Relaxed structures from a DFT study of interstitial H near the interface of SiO2 on relaxed Si0.25Ge0.75(001)

They can include metastable forms and reference structures, such as a clean host or a free molecule. Learned potentials proposed many of the starting structures, and made any amorphous part.

A periodic cell (Ge70H5O72Si66, charge -1), relaxed in r2SCAN:
213
Lattice="11.2212 0 0 0 11.2212 0 0.0683 0.5976 30.4881" pbc="T T T"
O 10.505 5.622 0.067
O 11.126 0.319 0.376
O 3.586 11.144 0.437
Ge 6.68 1.168 0.494
Ge 1.669 7.403 0.475
O 5.373 9.302 0.47
Si 4.797 4.81 0.725
Si 6.671 6.384 0.731
Si 0.979 1.481 0.827
Si 10.086 10.365 0.85
Si 9.623 4.521 0.883
Si 5.888 8.371 1.726
Si 2.744 0.363 1.831
Ge 5.671 2.919 1.933
Ge 2.907 5.804 1.881
Ge 8.331 0.181 2.033
Ge 0.096 8.607 1.958
Ge 11.046 3.069 2.069
Ge 8.296 5.754 2.334
Ge 4.164 1.598 3.333
Ge 1.454 4.395 3.338
Ge 4.325 7.235 3.293
Ge 7.057 9.809 3.34
Ge 1.648 9.914 3.282
H 1.266 1.327 3.374
Ge 9.848 7.272 3.44
Ge 9.688 1.632 3.468
Ge 7.015 4.175 3.595
Ge 0.316 0.353 4.46
Ge 5.59 11.307 4.688
Si 2.857 3.021 4.77
Ge 5.597 5.739 4.801
Ge 0.035 5.782 4.778
Si 2.945 8.569 4.757
Si 8.523 8.66 4.862
Si 8.436 2.923 4.99
Ge 1.468 7.217 6.141
Ge 7.093 7.183 6.129
Si 9.958 10.099 6.078
Ge 7.002 1.472 6.204
Ge 1.498 1.615 6.17
Si 4.19 4.375 6.179
Si 9.867 4.367 6.2
Si 4.239 9.963 6.157
Ge 5.649 8.588 7.539
Ge 11.222 8.63 7.519
Ge 0.032 2.965 7.576
Ge 5.595 2.956 7.555
Ge 2.822 5.768 7.573
Ge 8.472 5.765 7.573
Ge 8.486 11.306 7.554
Ge 2.86 11.36 7.568
Ge 4.218 1.569 9.021
Ge 9.828 1.557 8.985
Ge 1.44 4.349 9.01
Ge 7.06 4.33 8.98
Ge 4.228 7.195 8.976
Ge 9.851 7.203 8.99
Ge 1.448 9.951 8.995
Ge 7.064 9.956 8.997
Si 2.849 2.985 10.402
Si 8.475 2.962 10.382
Ge 5.615 5.746 10.373
Ge 11.216 5.736 10.401
Si 2.858 8.578 10.394
Si 8.441 8.581 10.385
Ge 0.025 11.366 10.406
Ge 5.646 11.368 10.412
Si 9.811 9.954 11.738
Ge 1.462 1.6 11.795
Ge 7.089 1.594 11.793
Si 9.823 4.322 11.778
Si 4.217 4.361 11.767
Ge 1.455 7.146 11.758
Ge 7.035 7.176 11.763
Si 4.238 9.957 11.76
Ge 8.424 5.718 13.143
Ge 11.184 8.537 13.087
Ge 5.659 3.048 13.162
Ge 11.243 2.999 13.216
Ge 2.829 5.708 13.205
Ge 5.591 8.564 13.186
Ge 2.904 11.379 13.153
Ge 8.49 11.359 13.185
Ge 1.39 9.952 14.422
Ge 4.339 1.602 14.58
Ge 9.846 1.594 14.638
Ge 9.836 7.083 14.552
Ge 4.142 7.182 14.634
Ge 7.088 9.913 14.578
Ge 1.45 4.333 14.727
Ge 6.999 4.457 14.684
Si 8.511 8.52 15.934
Si 2.666 8.589 15.918
Si 8.429 3.015 15.987
Ge 0.085 11.341 15.962
Ge 5.758 11.359 15.998
Si 2.885 2.866 16.052
Ge 11.245 5.812 16.134
Ge 5.565 5.918 16.146
Ge 3.772 10.363 17.035
Si 2.043 0.853 17.134
Si 10.313 9.502 17.112
Si 7.217 1.544 17.337
Si 0.84 7.829 17.257
Si 4.266 4.296 17.389
Si 7.06 7.386 17.432
Ge 9.902 4.207 17.489
H 10.919 3.166 17.985
O 8.424 0.895 18.285
O 7.734 6.275 18.407
Si 5.558 2.668 18.543
O 3.301 5.075 18.518
O 6.495 8.55 18.468
H 3.971 10.008 18.506
O 9.892 9.924 18.657
O 1.868 0.803 18.799
O 1.036 7.707 18.91
O 4.374 1.615 18.995
Si 8.888 5.505 19.232
Si 9.015 11.077 19.375
Si 2.935 1.589 19.731
O 0.895 5.226 19.682
Si 2.385 4.626 19.778
O 9.949 6.619 19.775
O 2.277 3.043 19.874
O 6.248 3.174 19.923
Si 0.328 6.716 19.978
Si 6.662 9.16 19.96
O 7.715 10.38 20.054
O 9.983 0.614 20.456
O 8.169 4.838 20.535
O 5.22 9.695 20.508
Si 6.722 4.268 20.993
O 5.587 5.422 21.041
O 7.154 8.005 21.007
O 3.196 0.994 21.196
O 2.989 5.124 21.181
O 3.98 7.51 21.279
O 0.661 7.188 21.484
Si 4.234 5.974 21.715
Si 4.43 8.991 21.745
Si 10.565 11.47 21.934
O 3.137 9.825 22.213
O 10.039 9.963 22.169
O 0.954 11.441 22.186
O 6.853 3.503 22.397
Si 2.563 11.34 22.385
Si 6.944 7.981 22.616
O 5.549 8.779 22.929
O 9.921 1.261 23.009
Si 0.513 6.933 23.069
O 6.895 6.464 23.159
O 4.239 5.826 23.326
O 11.018 5.521 23.381
O 8.162 8.651 23.39
Si 9.668 9.161 23.509
O 10.786 8.042 23.744
O 3.097 0.646 23.819
O 1.95 7.006 23.786
Si 6.577 3.05 23.917
O 5.192 2.24 24.059
O 7.721 1.993 24.344
Si 9.335 1.974 24.334
O 9.822 3.49 24.314
Si 3.214 6.305 24.49
Si 10.133 5.018 24.639
Si 7.176 5.926 24.669
O 6.591 4.415 24.811
O 8.778 5.876 24.843
O 9.644 10.111 24.779
Si 4.085 1.389 24.875
O 2.782 5.012 25.338
O 3.928 7.39 25.444
O 9.845 1.259 25.694
O 3.187 2.445 25.692
O 6.518 6.992 25.708
O 4.776 11.594 25.946
O 10.974 5.133 26.003
Si 10.232 10.94 25.998
O 0.622 10.774 26.095
Si 3.208 3.884 26.407
Si 5.185 7.598 26.445
O 5.226 9.167 26.855
O 4.648 4.208 27.056
Si 4.52 10.594 27.217
O 2.91 10.446 27.349
O 9.586 10.355 27.36
Si 1.43 11.042 27.484
O 2.176 3.859 27.621
Si 10.721 5.078 27.594
O 1.324 1.399 27.76
O 4.995 6.721 27.79
O 9.217 5.59 27.928
O 10.93 3.557 28.15
Si 5.232 5.169 28.216
O 6.796 4.774 28.312
O 0.576 6.092 28.265
Si 1.17 2.87 28.389
Si 10.31 9.781 28.693
O 0.647 10.264 28.666
O 5.047 11.163 28.651
O 10.364 8.179 28.8
Si 8.062 5.446 29.055
Si 0.173 7.1 29.479
O 4.518 4.96 29.648
H 7.437 2.313 29.737
O 7.52 6.843 29.724
O 1.561 2.815 29.939
O 9.504 10.381 29.947
O 8.653 4.489 30.237
Si 5.102 11.346 30.297
H 2.733 9.033 30.433

A periodic cell (Ge70H5O72Si66, charge -1), relaxed in r2SCAN:
213
Lattice="11.2212 0 0 0 11.2212 0 0.0683 0.5976 30.4881" pbc="T T T"
O 10.557 5.572 0.094
O 11.126 0.329 0.324
O 3.559 11.12 0.444
Ge 6.661 1.178 0.507
Ge 1.677 7.427 0.489
O 5.367 9.298 0.458
Si 4.805 4.826 0.705
Si 6.689 6.383 0.726
Si 0.96 1.49 0.812
Si 10.08 10.375 0.803
Si 9.635 4.492 0.894
Si 5.875 8.37 1.722
Si 2.748 0.379 1.827
Ge 5.653 2.942 1.933
Ge 2.916 5.806 1.857
Ge 8.337 0.167 2.006
Ge 0.1 8.665 1.952
Ge 11.044 3.039 2.11
Ge 8.313 5.751 2.33
Ge 4.154 1.613 3.339
Ge 1.454 4.432 3.318
Ge 4.289 7.264 3.282
Ge 7.036 9.824 3.319
Ge 1.574 10.037 3.329
Ge 9.845 7.314 3.41
Ge 9.677 1.58 3.487
Ge 6.984 4.209 3.594
Ge 0.051 5.861 4.737
Si 2.92 8.632 4.747
Ge 5.575 11.306 4.689
Ge 0.023 0.157 4.752
Si 2.802 3.018 4.763
Ge 5.564 5.772 4.806
Si 8.454 8.621 4.832
Si 8.387 2.906 4.954
H 11.082 3.185 5.052
Si 10.142 4.106 5.938
Ge 1.477 7.248 6.128
Ge 6.975 1.482 6.197
Ge 1.435 1.596 6.158
Si 4.173 4.362 6.172
Ge 7.103 7.135 6.181
Si 4.248 9.957 6.164
Si 9.856 9.98 6.17
Ge 8.597 5.635 7.43
Ge 5.651 8.575 7.537
Ge 2.862 11.358 7.532
Ge 5.594 2.971 7.569
Ge 2.811 5.768 7.563
Ge 0.017 8.59 7.575
Ge 8.465 11.349 7.583
Ge 0.064 2.942 7.666
Ge 7.097 4.372 8.941
Ge 4.204 1.573 9.007
Ge 9.833 1.559 9.037
Ge 1.449 4.367 9.047
Ge 4.225 7.189 8.972
Ge 9.788 7.155 8.962
Ge 7.056 9.948 8.999
Ge 1.459 9.969 8.996
Si 2.86 2.992 10.413
Si 8.453 2.979 10.383
Ge 5.623 5.737 10.358
Ge 11.2 5.758 10.401
Si 2.857 8.579 10.389
Si 8.444 8.575 10.38
Ge 0.026 11.353 10.43
Ge 5.64 11.376 10.401
Si 9.806 9.942 11.746
Ge 1.463 1.608 11.798
Ge 7.082 1.599 11.791
Si 9.82 4.327 11.775
Si 4.229 4.365 11.771
Ge 1.448 7.154 11.758
Ge 7.028 7.177 11.755
Si 4.239 9.959 11.753
Ge 8.421 5.723 13.139
Ge 11.183 8.537 13.097
Ge 11.241 3.006 13.216
Ge 5.66 3.051 13.169
Ge 2.828 5.71 13.199
Ge 5.591 8.567 13.181
Ge 2.907 11.383 13.151
Ge 8.487 11.362 13.18
Ge 1.39 9.958 14.421
Ge 4.338 1.605 14.581
Ge 9.843 1.598 14.634
Ge 9.832 7.082 14.555
Ge 4.14 7.185 14.629
Ge 7.086 9.917 14.575
Ge 1.45 4.338 14.727
Ge 7.001 4.462 14.684
Si 8.51 8.526 15.932
Si 2.666 8.593 15.916
Si 8.429 3.02 15.985
Ge 0.085 11.348 15.959
Ge 5.757 11.362 15.998
Si 2.882 2.869 16.052
Ge 11.243 5.816 16.135
Ge 5.565 5.922 16.142
Ge 3.771 10.365 17.035
Si 2.043 0.856 17.133
Si 10.314 9.509 17.109
Si 7.217 1.549 17.334
Si 0.839 7.833 17.254
Si 4.269 4.299 17.383
Si 7.06 7.391 17.428
Ge 9.902 4.209 17.487
H 10.919 3.167 17.981
O 8.425 0.903 18.285
O 7.736 6.285 18.407
Si 5.558 2.672 18.538
O 3.308 5.079 18.517
O 6.492 8.556 18.463
H 3.966 10.008 18.506
O 9.896 9.934 18.655
O 1.868 0.804 18.799
O 1.036 7.71 18.909
O 4.376 1.616 18.989
Si 8.889 5.509 19.228
Si 9.016 11.085 19.373
Si 2.938 1.59 19.727
O 0.899 5.224 19.671
Si 2.389 4.627 19.772
O 9.952 6.619 19.778
O 2.281 3.044 19.87
O 6.24 3.18 19.922
Si 0.333 6.713 19.972
Si 6.661 9.167 19.954
O 7.716 10.385 20.051
O 9.981 0.624 20.457
O 8.168 4.84 20.531
O 5.22 9.702 20.506
Si 6.72 4.274 20.988
O 5.59 5.432 21.039
O 7.152 8.01 21
O 3.201 0.999 21.194
O 2.99 5.125 21.178
O 3.974 7.515 21.267
O 0.675 7.172 21.481
Si 4.232 5.981 21.707
Si 4.427 8.994 21.738
Si 10.568 11.471 21.931
O 10.059 9.955 22.146
O 3.134 9.829 22.208
O 0.957 11.455 22.187
O 6.853 3.511 22.394
Si 2.566 11.345 22.381
Si 6.944 7.989 22.609
O 5.542 8.775 22.924
O 9.915 1.249 23.016
Si 0.518 6.917 23.064
O 6.913 6.472 23.155
O 4.24 5.839 23.319
O 11.036 5.499 23.382
O 8.155 8.681 23.377
Si 9.674 9.155 23.483
O 10.764 8.013 23.721
O 3.104 0.646 23.817
O 1.946 7.012 23.797
Si 6.577 3.061 23.913
O 5.195 2.247 24.059
O 7.723 2.007 24.344
Si 9.336 1.966 24.342
O 9.85 3.474 24.341
Si 3.221 6.314 24.489
Si 10.15 5.008 24.645
Si 7.189 5.932 24.663
O 6.59 4.426 24.806
O 8.791 5.863 24.84
O 9.682 10.108 24.75
Si 4.089 1.392 24.872
O 2.798 5.02 25.342
O 3.941 7.399 25.439
O 9.823 1.24 25.706
O 3.188 2.447 25.688
O 6.536 7.003 25.7
O 4.779 11.599 25.946
O 10.993 5.146 26.007
Si 10.241 10.925 25.985
O 0.634 10.8 26.091
Si 3.224 3.886 26.403
Si 5.2 7.605 26.437
O 5.238 9.173 26.857
O 4.669 4.204 27.046
Si 4.523 10.597 27.214
O 9.597 10.293 27.326
O 2.915 10.438 27.343
Si 1.437 11.039 27.486
O 2.2 3.857 27.625
Si 10.745 5.083 27.599
O 1.347 1.391 27.798
O 5.013 6.722 27.779
O 9.24 5.59 27.935
O 10.954 3.559 28.149
Si 5.251 5.169 28.203
O 6.816 4.776 28.306
O 0.598 6.094 28.279
Si 1.192 2.874 28.396
O 0.648 10.234 28.647
Si 10.312 9.75 28.675
O 5.035 11.173 28.654
O 10.357 8.152 28.84
Si 8.08 5.445 29.056
Si 0.188 7.086 29.506
O 4.531 4.962 29.631
H 7.395 2.325 29.737
O 7.542 6.845 29.721
O 9.499 10.388 29.904
O 1.579 2.841 29.952
O 8.667 4.483 30.237
Si 5.09 11.345 30.299
H 2.731 9.052 30.421

A periodic cell (Ge70H5O72Si66, charge -1), relaxed in r2SCAN:
213
Lattice="11.2212 0 0 0 11.2212 0 0.0683 0.5976 30.4881" pbc="T T T"
O 10.561 5.564 0.08
O 11.186 0.326 0.366
O 3.575 11.127 0.399
Ge 6.722 1.172 0.482
Ge 1.686 7.446 0.472
O 5.389 9.314 0.469
Si 4.811 4.827 0.721
Si 6.685 6.4 0.725
Si 1.009 1.511 0.83
Si 10.12 10.394 0.843
Si 9.619 4.498 0.88
Si 5.897 8.38 1.726
Si 2.815 0.415 1.817
Ge 5.752 2.949 1.903
Ge 2.92 5.848 1.862
Ge 8.372 0.195 2.047
Ge 0.134 8.665 1.974
Ge 11.04 3.06 2.085
Ge 8.323 5.779 2.32
Ge 4.316 1.566 3.29
Ge 1.435 4.457 3.282
Ge 4.321 7.266 3.296
Ge 7.089 9.804 3.328
Ge 1.599 10.066 3.33
Ge 9.885 7.287 3.425
Ge 9.742 1.603 3.532
H 1.714 1.775 3.504
Ge 7.037 4.218 3.594
Si 2.595 2.711 4.463
Si 2.925 8.633 4.741
Ge 5.653 11.29 4.696
Ge 0.019 0.101 4.789
Ge 5.515 5.689 4.818
Ge 0.05 5.804 4.776
Si 8.479 8.582 4.837
Si 8.453 2.944 4.989
Si 4.037 4.229 6.056
Ge 7.043 7.128 6.127
Ge 1.494 7.228 6.135
Ge 1.419 1.537 6.191
Ge 7.012 1.499 6.209
Si 9.883 4.38 6.2
Si 4.249 9.975 6.154
Si 9.834 9.958 6.19
Ge 5.55 2.981 7.507
Ge 2.856 5.736 7.521
Ge 5.639 8.577 7.535
Ge 0.04 2.979 7.587
Ge 8.46 5.75 7.572
Ge 0.032 8.586 7.567
Ge 8.462 11.342 7.598
Ge 2.862 11.357 7.575
Ge 4.224 1.579 9.009
Ge 9.845 1.571 9.004
Ge 7.04 4.309 8.964
Ge 1.454 4.371 8.998
Ge 4.216 7.177 8.963
Ge 9.832 7.184 9.004
Ge 7.049 9.942 9.002
Ge 1.461 9.952 9.015
Si 2.85 2.991 10.393
Si 8.462 2.961 10.383
Ge 5.613 5.741 10.362
Ge 11.217 5.729 10.403
Si 2.861 8.563 10.399
Si 8.438 8.58 10.393
Ge 0.032 11.367 10.418
Ge 5.638 11.368 10.407
Si 9.81 9.954 11.742
Ge 1.47 1.608 11.795
Ge 7.084 1.588 11.793
Si 9.818 4.318 11.776
Si 4.217 4.361 11.764
Ge 1.45 7.142 11.763
Ge 7.028 7.169 11.761
Si 4.237 9.952 11.758
Ge 8.423 5.718 13.141
Ge 11.183 8.536 13.09
Ge 5.656 3.046 13.161
Ge 11.243 3 13.215
Ge 2.827 5.703 13.204
Ge 5.59 8.562 13.185
Ge 2.907 11.38 13.151
Ge 8.487 11.357 13.187
Ge 1.391 9.954 14.419
Ge 4.339 1.602 14.581
Ge 9.844 1.594 14.635
Ge 9.833 7.083 14.553
Ge 4.139 7.18 14.632
Ge 7.085 9.911 14.579
Ge 1.449 4.332 14.728
Ge 6.998 4.455 14.68
Si 8.509 8.521 15.936
Si 2.665 8.59 15.916
Si 8.428 3.015 15.984
Ge 0.085 11.343 15.958
Ge 5.758 11.359 15.999
Si 2.883 2.865 16.053
Ge 11.243 5.813 16.134
Ge 5.564 5.917 16.142
Ge 3.771 10.363 17.034
Si 2.042 0.853 17.133
Si 10.313 9.506 17.111
Si 7.217 1.546 17.337
Si 0.838 7.83 17.255
Si 4.267 4.295 17.385
Si 7.057 7.386 17.431
Ge 9.901 4.206 17.486
H 10.917 3.165 17.983
O 8.427 0.903 18.287
O 7.731 6.275 18.405
Si 5.556 2.669 18.541
O 3.304 5.08 18.513
O 6.491 8.55 18.467
H 3.968 10.006 18.505
O 9.897 9.934 18.657
O 1.867 0.801 18.799
O 1.035 7.707 18.909
O 4.375 1.611 18.991
Si 8.886 5.504 19.227
Si 9.016 11.083 19.376
Si 2.936 1.589 19.727
O 0.895 5.223 19.67
Si 2.386 4.627 19.769
O 9.948 6.617 19.77
O 2.281 3.044 19.863
O 6.241 3.178 19.923
Si 0.328 6.712 19.972
Si 6.659 9.164 19.957
O 7.714 10.383 20.048
O 9.977 0.62 20.464
O 8.167 4.838 20.532
O 5.218 9.701 20.505
Si 6.718 4.273 20.99
O 5.588 5.432 21.036
O 7.153 8.012 21.007
O 3.194 0.999 21.195
O 2.989 5.125 21.174
O 3.972 7.516 21.263
O 0.663 7.171 21.48
Si 4.231 5.983 21.704
Si 4.423 8.994 21.737
Si 10.562 11.472 21.94
O 3.129 9.829 22.206
O 10.047 9.96 22.166
O 0.951 11.453 22.189
O 6.849 3.512 22.396
Si 2.56 11.345 22.383
Si 6.939 7.991 22.616
O 5.536 8.777 22.925
O 9.911 1.254 23.022
Si 0.506 6.915 23.064
O 6.905 6.474 23.158
O 4.236 5.841 23.315
O 11.021 5.498 23.38
O 8.146 8.684 23.39
Si 9.665 9.156 23.503
O 10.757 8.011 23.725
O 3.099 0.648 23.817
O 1.937 7.005 23.79
Si 6.57 3.061 23.915
O 5.182 2.255 24.056
O 7.712 2.002 24.345
Si 9.325 1.967 24.348
O 9.829 3.478 24.344
Si 3.212 6.309 24.483
Si 10.137 5.012 24.646
Si 7.178 5.933 24.668
O 6.584 4.426 24.808
O 8.78 5.87 24.843
O 9.678 10.098 24.778
Si 4.085 1.393 24.873
O 2.794 5.009 25.328
O 3.925 7.396 25.436
O 9.816 1.242 25.709
O 3.183 2.44 25.699
O 6.518 7.001 25.704
O 4.785 11.599 25.938
O 10.983 5.149 26.005
Si 10.236 10.931 26.004
O 0.629 10.805 26.106
Si 3.212 3.885 26.403
Si 5.182 7.606 26.437
O 5.221 9.174 26.849
O 4.651 4.207 27.056
Si 4.528 10.606 27.214
O 9.594 10.32 27.357
O 2.918 10.477 27.36
Si 1.433 11.059 27.5
O 2.175 3.871 27.613
Si 10.734 5.109 27.598
O 1.312 1.41 27.805
O 4.987 6.728 27.78
O 9.228 5.619 27.926
O 10.938 3.59 28.166
Si 5.235 5.178 28.208
O 6.804 4.796 28.291
O 0.585 6.133 28.26
Si 1.174 2.896 28.403
O 5.075 11.171 28.642
Si 10.312 9.778 28.706
O 0.653 10.245 28.661
O 10.342 8.18 28.873
Si 8.065 5.467 29.043
Si 0.182 7.103 29.507
O 4.533 4.971 29.645
H 7.496 2.26 29.708
O 7.526 6.863 29.714
O 9.518 10.428 29.942
O 1.581 2.866 29.951
O 8.645 4.503 30.223
Si 5.115 11.353 30.288
H 2.732 9.068 30.385

A periodic cell (Ge70H5O72Si66, charge -1), relaxed in r2SCAN:
213
Lattice="11.2212 0 0 0 11.2212 0 0.0683 0.5976 30.4881" pbc="T T T"
O 10.557 5.549 0.094
O 5.375 9.29 0.449
O 3.545 11.083 0.432
Ge 6.636 1.179 0.505
Ge 1.691 7.384 0.497
Si 0.915 1.466 0.729
Si 4.802 4.812 0.717
Si 6.684 6.374 0.721
Si 10.272 10.602 0.848
Si 9.631 4.481 0.898
Si 5.891 8.367 1.707
Si 2.687 0.344 1.782
Ge 5.642 2.928 1.934
Ge 2.916 5.784 1.874
Ge 0.121 8.662 1.896
Ge 8.355 0.207 1.961
H 11.057 0.082 2.07
Ge 11.032 2.998 2.096
Ge 8.306 5.748 2.326
Ge 4.122 1.582 3.297
Ge 1.441 4.379 3.314
Ge 4.301 7.254 3.278
Ge 7.07 9.843 3.281
Ge 1.573 9.989 3.323
Ge 9.887 7.285 3.375
Ge 9.668 1.597 3.52
Ge 7 4.189 3.588
Ge 0.02 0.13 4.725
Si 2.812 2.991 4.75
Si 2.926 8.609 4.747
Ge 5.574 11.298 4.655
Ge 5.563 5.743 4.786
Ge 0.022 5.78 4.753
Si 8.488 8.614 4.79
Si 8.421 2.953 4.998
Ge 1.42 1.579 6.126
Ge 1.472 7.208 6.11
Ge 7.069 7.174 6.12
Si 4.238 9.965 6.149
Ge 6.976 1.484 6.174
Si 4.166 4.354 6.162
Si 9.855 4.388 6.199
Si 9.852 9.977 6.161
Ge 2.844 0.15 7.533
Ge 5.577 2.952 7.545
Ge 0.026 8.586 7.545
Ge 5.642 8.591 7.531
Ge 0.023 2.98 7.561
Ge 2.813 5.762 7.557
Ge 8.457 5.773 7.57
Ge 8.45 11.34 7.565
Ge 4.195 1.572 9.007
Ge 9.831 1.572 8.981
Ge 7.046 4.331 8.97
Ge 1.432 4.352 9.002
Ge 4.222 7.192 8.962
Ge 9.829 7.198 9.002
Ge 7.053 9.949 8.998
Ge 1.451 9.965 8.988
Si 2.838 2.99 10.398
Si 8.464 2.968 10.375
Ge 5.606 5.748 10.367
Ge 11.21 5.736 10.399
Si 2.856 8.58 10.383
Si 8.435 8.588 10.394
Ge 5.633 11.373 10.399
Ge 11.239 11.369 10.402
Si 9.806 9.96 11.741
Ge 1.456 1.604 11.793
Ge 7.079 1.597 11.784
Si 9.815 4.325 11.775
Si 4.21 4.364 11.764
Ge 1.448 7.153 11.752
Ge 7.026 7.176 11.763
Si 4.235 9.958 11.753
Ge 8.419 5.722 13.143
Ge 11.181 8.541 13.087
Ge 2.903 11.382 13.15
Ge 11.237 3.003 13.214
Ge 5.654 3.052 13.159
Ge 2.824 5.714 13.2
Ge 5.586 8.568 13.186
Ge 8.482 11.365 13.182
Ge 1.39 9.954 14.421
Ge 4.339 1.604 14.579
Ge 9.84 1.598 14.635
Ge 9.832 7.088 14.553
Ge 4.137 7.184 14.634
Ge 7.084 9.918 14.579
Ge 1.445 4.339 14.724
Ge 6.996 4.459 14.683
Si 8.508 8.527 15.936
Si 2.663 8.593 15.921
Si 2.882 2.87 16.047
Si 8.428 3.019 15.987
Ge 0.084 11.346 15.957
Ge 5.761 11.366 16.003
Ge 11.243 5.819 16.134
Ge 5.564 5.922 16.145
Ge 3.772 10.367 17.035
Si 2.043 0.858 17.13
Si 10.312 9.511 17.115
Si 7.223 1.552 17.347
Si 0.837 7.834 17.264
Si 4.265 4.298 17.383
Si 7.06 7.39 17.436
Ge 9.906 4.208 17.486
H 10.926 3.166 17.972
O 8.434 0.915 18.298
O 7.74 6.273 18.397
Si 5.554 2.672 18.543
O 3.302 5.08 18.509
O 6.501 8.549 18.478
H 3.97 10.011 18.506
O 9.898 9.942 18.658
O 1.866 0.807 18.793
O 1.034 7.71 18.916
O 4.372 1.613 18.985
Si 8.891 5.505 19.228
Si 9.021 11.09 19.387
Si 2.935 1.59 19.728
O 0.9 5.226 19.675
Si 2.391 4.629 19.773
O 9.951 6.618 19.771
O 2.282 3.046 19.863
O 6.229 3.189 19.924
Si 0.33 6.713 19.983
Si 6.669 9.167 19.969
O 7.715 10.391 20.05
O 9.981 0.611 20.483
O 8.17 4.833 20.526
O 5.226 9.702 20.511
Si 6.718 4.28 20.991
O 5.599 5.448 21.034
O 7.173 8.024 21.022
O 3.195 0.997 21.192
O 3.002 5.125 21.173
O 3.972 7.521 21.257
O 0.66 7.168 21.493
Si 4.238 5.991 21.705
Si 4.428 8.994 21.742
Si 10.566 11.466 21.963
O 3.136 9.83 22.208
O 10.053 9.958 22.204
O 0.958 11.452 22.192
O 6.846 3.516 22.393
Si 2.566 11.346 22.388
Si 6.953 7.998 22.632
O 5.54 8.771 22.929
O 9.92 1.247 23.045
Si 0.511 6.912 23.08
O 6.931 6.476 23.161
O 4.249 5.856 23.314
O 11.039 5.489 23.398
O 8.145 8.702 23.42
Si 9.671 9.158 23.546
O 10.754 7.999 23.743
O 3.107 0.648 23.818
O 1.949 7.013 23.793
Si 6.571 3.062 23.914
O 5.184 2.257 24.054
O 7.708 1.998 24.335
Si 9.321 1.961 24.365
O 9.829 3.471 24.35
Si 3.225 6.317 24.488
Si 10.151 4.999 24.662
Si 7.197 5.931 24.672
O 6.595 4.427 24.806
O 9.7 10.079 24.834
Si 4.089 1.394 24.877
O 8.798 5.865 24.855
O 2.807 5.011 25.32
O 3.942 7.396 25.445
O 9.781 1.24 25.735
O 3.189 2.446 25.695
O 6.536 7 25.703
O 4.791 11.6 25.941
O 10.997 5.12 26.021
O 0.63 10.87 26.143
Si 10.234 10.942 26.06
Si 3.223 3.89 26.401
Si 5.203 7.603 26.443
O 5.249 9.172 26.852
O 4.669 4.209 27.044
Si 4.528 10.594 27.208
O 2.925 10.428 27.33
O 9.613 10.338 27.421
Si 1.461 11.058 27.532
O 2.195 3.889 27.613
Si 10.755 5.066 27.615
O 5.019 6.721 27.786
O 1.453 1.407 27.871
O 9.243 5.565 27.944
O 10.98 3.552 28.181
Si 5.25 5.166 28.208
O 6.813 4.763 28.309
O 0.587 6.11 28.275
Si 1.235 2.897 28.443
O 5.042 11.171 28.648
O 0.695 10.212 28.672
Si 10.337 9.79 28.776
O 10.36 8.178 28.89
Si 8.08 5.425 29.06
Si 0.182 7.086 29.514
O 4.533 4.962 29.64
H 7.348 2.345 29.734
O 7.537 6.825 29.723
O 1.657 2.964 29.993
O 9.584 10.412 30.039
O 8.659 4.466 30.249
Si 5.083 11.336 30.292
O 11.18 1.085 30.371
H 2.782 8.973 30.431
